First-principles data

When LaCu2 (space group P6/mmm) is calculated with PBEsol, the resistivity from phonons at 300 K (in the basal plane) is 15.56 μΩ cm, the resistivity from phonons at 300 K (along c) is 26.67 μΩ cm, the electron-phonon coupling constant λ is 0.419 and the electrons' mean free path at 300 K is 6.468 nm.
Experiment gives Ta2Si (C16, I4/mcm) at ambient pressure a resistivity of 124 μΩ cm. Experiment gives Ta2Si (I4/mcm) at ambient pressure a resistivity of 124 μΩ cm (293 K). We ran PBEsol on ditantalum silicide (space group I4/mcm) (pressure: 8 GPa) and found that its resistivity from phonons at 300 K (in the basal plane) is 41.84 μΩ cm, its resistivity from phonons at 300 K (along c) is 24.62 μΩ cm, its electron-phonon coupling constant λ is 0.341 and its electrons' mean free path at 300 K is 5.724 nm.